* the reaction RuO(CH2CHCHCH2)* → RuO* + CH2CHCHCH2* on Ru(10-15): r2SCAN+rVV10//rev-vdW-DF2 (remark: this method puts whole depositions too far uphill; a bond is so stretched that an adsorbate may be little more than its pieces) reaction energy E_rxn, non-interacting separate adsorbates -0.61 eV
* gas-phase reaction WOF4 + SiH4 → W(O)HF3 + SiH3F: PBE0-D3(BJ) (remark: not checked against measurements) ΔH_rxn at 298 K 14.5 kJ/mol, ΔS(298 K, 1 bar) for the reaction 29 J/(mol K)
* a free-standing (001) film of 3 cation layers cut from polar orthorhombic (Pca21) ZrO2, polar axis c, bare, faces named by its polarization as cut: r2SCAN+rVV10 (remark: not checked against measurements; the film left that phase as it relaxed, and what it became depends on the search) average metal–oxygen bond distance for O bonded to 2 cations at the positively poled surface 2.03 Å, mean Bader partial charge on oxygen atoms bridging 2 cations at the face toward which the polarization points -1.28 e, average metal–oxygen bond distance for O bonded to 3 cations at the positively poled surface 2.11 Å, mean Bader partial charge on oxygen atoms bridging 3 cations at the face toward which the polarization points -1.33 e
* Co(0001) (clean surface), reaction Hf(NMe2)4 → C8H23HfN4* + H* (by C-H scission; Hf(NMe2)4 = tetrakis(dimethylamido)hafnium) at a full inhibitor layer of acetic acid (bound by AcOH → C2H3O2* + ½ H2; 6.8 per nm²), less one molecule per cell,, lateral cell area: 1.47 nm²: optB88-vdW//r2SCAN+rVV10 (remark: not checked against measurements; a product has no bond to the surface, and might desorb) reaction energy from the separated reactants to the adsorbed products -0.09 eV
* a-In-Ga-O (cation ratio In:Ga = 1:1), 14 non-hydroxyl O atoms (those within 4 Å of the defect) at interstitial H (charge -1; as a hydroxyl; nearest metals Ga at 2.4 Å, Ga at 2.5 Å, In at 2.7 Å, In at 2.7 Å and Ga at 2.7 Å): r²SCAN (remark: not checked against measurements; a learned potential made the glass; metals trap two of the electrons, and in HSE06 such forms are almost never as stable as charge +1; includes a lasting rearrangement of the glass; without the cell's charged background, about 0.2 eV higher per unit of positive charge) mean initial-state O 1s core-level shift (CLS) in binding energy vs. the same atoms without the defect -0.02 eV
* Bi at the Σ3 (112)[1-10] symmetric tilt grain boundary in fcc Cu, one solute atom per 0.63 nm²: r²SCAN (remark: this method missed its lab check) segregation energy at the most stable site, relative to a substitutional site in bulk Cu (negative = favorable segregation) -0.67 eV
* dissociative (e,2e) reaction of gas-phase CH2SH leading to neutral HSCH and the H⁺ ion, parent molecule: sulfanylmethyl radical: r2SCAN-D4//ωB97X-D3(BJ) (remark: not checked against measurements) 0 K thermochemical threshold energy 17.53 eV
* α-gallium sesquioxide in R-3c, rhombohedral, C at an interstitial site: HSE06 (remark: this charge state isn't settled) nearest-neighbour C–O distance, charge state +4 1.29 Å, nearest-neighbour C–O distance, charge state +2 1.43 Å, nearest-neighbour C–O distance, charge state -1 1.33 Å, nearest-neighbour C–O distance, charge state -2 1.42 Å
* lithium strontium germanide (LiSr2Ge3) in Pnnm, orthorhombic, r²SCAN geometry, c < a < b setting: r2SCAN + SOC ballistic conductance per unit area across the (001) plane 0.265 ×10¹⁵ S/m², ballistic conductance per unit area across the (100) plane 0.107 ×10¹⁵ S/m², ballistic conductance per unit area across the (010) plane 0.0276 ×10¹⁵ S/m², ballistic conductance per unit area across the (110) plane 0.0797 ×10¹⁵ S/m², ballistic conductance per unit area across the (101) plane 0.249 ×10¹⁵ S/m², ballistic conductance per unit area across the (011) plane 0.247 ×10¹⁵ S/m²
* InGaZnO4 in the amorphous state, Ga atom (bonded to 4 O; 3.56 Å from the defect) at an O vacancy holding one H (charge -1; as H on metal; the missing O was bonded to 3 In and 1 Ga; nearest metals In at 2.1 Å, In at 2.3 Å, Ga at 2.4 Å, In at 2.6 Å and Ga at 3.7 Å): HSE06 on r2SCAN geometries (remark: such values missed their lab check; a learned potential made the glass; metals trap two of the electrons, and in HSE06 such forms are almost never as stable as charge +1) C_Q (e²qQ/h) of ⁷¹Ga 12.1 MHz
* gaseous Ir(EtCp)(C2H4)2, name: (ethylcyclopentadienyl)bis(ethylene)iridium: B2GP-PLYP-D3(BJ)//ωB97X-D3(BJ) (remark: not checked against measurements) IE_v 7.38 eV, adiabatic ionization energy (AIE) 6.90 eV
* diamond cubic elemental silicon in Fd-3m, cubic, complex of H at an interstitial site and a monovacancy, charge -1, spin 1, about C3v symmetry, nucleus: Si with 4 Si at 2.36 to 2.37 Å, 2.37 Å from the atom with the most spin, mean of 6 alike: r2SCAN on HSE06 geometries (remark: the ground state is unsure) Voronoi spin population of the atom 0.044 electrons
* Al2O3 in the amorphous state, reaction Al-O + H2 → Al-H + H-O of one molecule with one Al-O bond, at one 1.83 Å bond picked for a low transition state and for a low product, with the attacked Al bonded to 5 O, and the leaving O to 3 Al at angles of 118° and 148° to the bond, with the molecule beside it, before it reacts: r2SCAN+rVV10 (remark: a learned potential made the glass; other bonds change too) distance of the departing oxygen atom from the attacked aluminum atom 3.07 Å, distance of the molecule's attacking hydrogen atom from the attacked aluminum atom 2.17 Å, H–H separation between the attacking and transferring atoms of the molecule 0.76 Å, O···H distance (leaving atom to transferred atom) 2.32 Å
* amorphous multicomponent oxide with In, Ga and Zn cations in a mole ratio of 5:1:6, metal with a share of the trapped electrons at an O vacancy holding one H (charge -1; with two electrons trapped on metals): LAK on r2SCAN geometries (remark: such values missed their lab check, which had only other elements; a learned potential made the glass; most sites may ionize in a larger cell; some sites aren't minima in HSE06; some sites include a lasting rearrangement of the glass; most sites are probably less stable than at charge +1) ¹¹⁵In NMR quadrupolar coupling magnitude abs(C_Q), averaged over the 5 sites with 4 In–O bonds each 206 MHz
* rhombohedral BaTiO3 in R3m, B on O's site: r²SCAN Q_Bader(B), q = +5 2.37 e, Q_Bader(B), q = -2 -1.11 e, Q_Bader(B), q = -3 -1.24 e
* layered hexagonal (held flat) GaN with In on 33.3% of the cation sites, stress-free, one quasi-random Ga32In16N48 cell: r2SCAN+rVV10 V/N_cation 24.70 Å^3, lattice parameter ratio c/a 1.404
* AlH(N(CH3)3) on W(110): r2SCAN+rVV10//rev-vdW-DF2 (remark: the same calculation in rev-vdW-DF2 missed its lab check) reaction energy to form it from solid aluminum and gaseous CH4, NH3 and H2 -0.14 eV
* gas-phase reaction [In(SiH3)3]2 → 2 In(SiH3)3: ωB97M(2)//PBE0-D3(BJ) (remark: not checked against measurements) enthalpy of dissociation at 298 K 71.2 kJ/mol
* C15 LuIr2, after r2SCAN structural relaxation: r2SCAN + SOC + Boltzmann transport with a constant mean free path (remark: the same calculation in r2SCAN missed its lab check; the mean Hall coefficient's sign depends on the scattering that is assumed) ordinary RH at 295 K (low-field limit, negative if electron-like) 0.292 ×10⁻¹⁰ m³/C
* the aqueous equilibrium [Mn(OH)3(H2O)3] ⇌ [Mn(OH)4(H2O)2]⁻ + H⁺: ωB97M-V/C-PCM//B3LYP-D4 with no outer waters and a literature proton hydration energy (remark: the same calculation in ωB97M-V/SMD missed its lab check; a structure keeps a stray imaginary mode) dissociation constant (pKa, 25 °C) 10.3
* Cl- and NH-capped β-Si3N4(0001) (6.0 and 6.0 sites/nm², respectively), reaction Cl* + aniline → NHPh* + HCl, lateral cell area: 1.50 nm²: rev-vdW-DF2//r2SCAN+rVV10 (remark: not checked against measurements) reaction energy from the separated reactants to the adsorbed products 0.10 eV, overall energy change of reaction from isolated reactants to isolated products 0.38 eV, ΔE_rxn (separated reactants → separated products, surface annealed) 0.30 eV, by-product desorption energy 0.28 eV
* hexagonal gallium mononitride, complex of H at an interstitial site and a Sc-on-Ga substitution, charge +1, Cs symmetry, local vibrational mode: the 2nd highest of 5, a bend or wag of H across its bond to N: r²SCAN kinetic energy distribution (KED) fraction for the H atom in the defect 0.97, polar angle θ of the displacement relative to c (defect H) 19 °
* Ni2Si (dinickel silicide) in Pnma, orthorhombic, (101) face, outer planes as cut: Ni/Ni/Si/Ni at depths of 0.0/0.9/1.1/1.4 Å, axes: 5.0 × 3.7 × 7.0 Å: r2SCAN+rVV10//rev-vdW-DF2 (remark: not checked against measurements) electron work function 4.71 eV [experiment: Ni2Si (Pnma): work function 4.9 eV]
* Cu2O(100) with bridging OH at an areal density of 5.6/nm², standing in for copper's native oxide, MoCl5 adsorbed on a full inhibitor layer of ethanol (bound by EtOH + OH* → C2H5O* + H2O; 5.6 per nm²), supercell area 1.43 nm², p_gas = 10 Pa: transition-state theory on rev-vdW-DF2//r2SCAN+rVV10 (remark: not checked against measurements; the adsorbed precursor is ionized, so this holds only at about one per cell; with estimated vibrations) log₁₀ of the equilibrium fractional surface coverage of the undissociated molecule at 400 °C, reactions excluded -7.2
* polar orthorhombic HfO2 (space group Pca2_1) with 6.25% of the cations replaced by Si and 6.25% by Ce, mechanically free, single Hf28Si2Ce2O64 SQS, monodomain, long axis as 1, polarization as 3, sign of P taken from the fluorite reference: PBEsol (remark: not checked against measurements) elastic tensor component C44 77 GPa, elastic tensor component C55 50 GPa, elastic tensor component C66 96 GPa
* (001)Si/HfSiO4 structure, Hf atom (bonded to 6 O at 2.03 to 2.18 Å; 6.1 Å into the amorphous HfSiO4 from the interface) in a stack: r2SCAN ΔSCF on HSE06 geometries (remark: atoms' shifts narrowly missed their lab check; one small model of the interface; a final state kept from drawing electrons into an empty level; the frozen core made Hf's shifts 21% too large in test molecules) Hf 4f chemical shift from the average binding energy in the bulk-like region of the amorphous HfSiO4 0.34 eV
* amorphous multicomponent oxide with In, Ga and Zn cations in a mole ratio of 2:1:2, Zn atom (bonded to 4 O; to 5 O without the defect; 3.93 Å from the defect) at an O vacancy (charge 0; the missing O was bonded to 1 In and 2 Ga; nearest metals Ga at 1.6 Å, Ga at 1.6 Å, In at 2.7 Å, Ga at 3.2 Å and Zn at 3.3 Å): LAK on r2SCAN geometries (remark: such values missed their lab check; a learned potential made the glass) ⁶⁷Zn quadrupole coupling constant (C_Q) -15.9 MHz
* homogeneous gas-phase protolytic reaction between SiH3N(CH3)2 and CH3OH producing SiH3OCH3 and HN(CH3)2: transition-state theory with Eckart tunneling on r2SCAN-D4//ωB97X-D3(BJ) (remark: the same calculation in ωB97M-V missed its lab check on rates) log10 of the high-pressure-limit rate constant (cm³ molecule⁻¹ s⁻¹) at 100 °C -20.4, log10 of the high-pressure-limit rate constant (cm³ molecule⁻¹ s⁻¹) at 200 °C -19.3, log10 of the high-pressure-limit rate constant (cm³ molecule⁻¹ s⁻¹) at 300 °C -18.5, log10 of the high-pressure-limit rate constant (cm³ molecule⁻¹ s⁻¹) at 400 °C -17.9
* bare Mo(110) slab, surface Mo atom (bonded to 10 Mo, and to N of the adsorbate; 0.1 Å above the adsorbate-free surface's top heavy atom; one of 4 alike) beside the adsorbed product of the step N2H4 → NH2* + NH2* (N2H4 dissociates at its N-N bond), adsorption density 0.89 nm⁻²: RPBE ΔSCF on r2SCAN+rVV10 geometries (remark: the product may have lower forms) Mo 3d5/2 XPS peak position on a Fermi-referenced binding-energy scale calibrated with one measured line 227.73 eV, molybdenum 3d5/2 core-electron binding energy shift (ΔCEBE) from the same level in the substrate -0.16 eV
* a-SiO2 with a surface OH coverage of 4.1 per nm², reaction O-H* + AlEt3 → O-AlEt2* + C2H6 (AlEt3 = triethylaluminium) at a full inhibitor layer of (dimethylamino)trimethylsilane (bound by SiMe3(NMe2) + H* → SiC3H9* + C2H7N; 2.8 per nm²), less one molecule per cell,, supercell area 1.45 nm², p_gas = 10 Pa: transition-state theory on optB88-vdW//r2SCAN+rVV10 (remark: not checked against measurements; one patch of a glass that a learned potential made; the slab has a lower form; with estimated vibrations) log10 of the site-normalised net rate (s⁻¹) at 150 °C, parallel reactions not considered 3.7, log10 of the site-normalised net rate (s⁻¹) at 250 °C, parallel reactions not considered 2.6, log10 of the site-normalised net rate (s⁻¹) at 350 °C, parallel reactions not considered 1.8
* SiCl2 on unpassivated RuAl(110), non-dissociative adsorption, θ = 1.00 nm⁻²: rev-vdW-DF2 (remark: at best metastable, as a reacted form is lower in r2SCAN+rVV10) minimum Si-Ru distance between adsorbate Si and surface Ru 2.37 Å
* H at the coherent Ir(111)/Ru(0001) interface, one impurity atom per 0.77 nm², near-coincidence match of 1:1 surface cells, in-plane rotation 0°, misfit accommodated by straining the ruthenium 0.5% and 0.5%: RPBE (remark: the same calculation in r2SCAN missed its lab check; an idealized interface, with no sites tried inside the Ru; the conductor would break within itself first) Rice-Wang change in cleavage work per impurity atom (negative when embrittling), impurity left on the Ir side of the cleaved interface -1.15 eV